First-principles data

| formula | symmetry | case | theory | HSE06+D4 adsorption energy of oxygen [eV] |
|---|---|---|---|---|
| LaGa6 | I4/mmm | (001) surface | the study of adsorption in HSE06+D4 (starting from r²SCAN's structures) | -0.12 |
| YHf2Au7 | P4/mmm | (110) surface | the study of adsorption in HSE06+D4 (starting from r²SCAN's structures) | -0.77 |